r2SCAN+U run on CoV2O6 in C2/c, monoclinic finished: average spin moment per Co atom including induced moments = 3 μ_B
r2SCAN+U run on Ag3NiF6 in P21/c, monoclinic finished: average spin moment per Ni atom including induced moments = 2 μ_B
r²SCAN run on Sr2RuNbO6 in I4/m, tetragonal finished: average spin moment per Ru atom including induced moments = 1 μ_B
r²SCAN run on CsPt(SO4)2 in P-1, triclinic finished: average spin moment per Pt atom including induced moments = 1 μ_B